DFT results

With r²SCAN+rVV10, we obtain for AsSe2 [C2/m] a formation energy of -0.07 eV/atom.

With DFT-PBEsol, we obtain for GaAlBaO₄ [P6₃] a formation energy of -2.66 eV/atom.

With SevenNet-0 (machine-learned potential), we obtain for TlCs₂H₃F₆ [C2/m] a formation energy of -2.11 eV/atom.

With DFT (r2SCAN), we obtain for Ga₃RhIr₂Zr₃ [P-62m] a formation energy of -0.95 eV/atom.